Simulation summary

compound, symmetry, theory, result, experimental value
SnSr3Se2S2, Cm, G0W0 from r²SCAN (with r²SCAN's spin-orbit coupling added), calculated lowest direct energy gap at the G0W0 level including spin–orbit interaction 1.44 eV; calculated energy of the minimum direct gap above Eg in G₀W₀ with SO coupling 0.00 eV, -
MgLiNaSiS4 (1 0 1) surface, Pc, r²SCAN+rVV10, surface energy per unit area 0.52 J m-2, -
InGaAsP, I212121, HSE, net spin moment 0.00 μ_B/atom, -
V4Nb2O9, P3c1, r²SCAN+U, net spin moment 0.00 μ_B/atom, -
TeO2, P212121, r²SCAN+rVV10, ΔEf -1.12 eV atom⁻¹, TeO2 (P41212): formation enthalpy -77.3 kcal/mol (298 K)
Mo3Ga4Mn2BeMgO16 (11-20) surface, P3m1, r²SCAN, valence band maximum below the vacuum level 5.02 eV, -
ThN2, Pa-3, HSE, calculated lowest direct bandgap 3.24 eV, -
Tl2S5, P212121, r²SCAN+rVV10, volumetric mass density 5.25 g/cm^3; formation energy with respect to competing phases -12 meV atom⁻¹; cohesive energy per atom 3.07 eV atom⁻¹, density 5.19 g/cm³ (orthorhombic)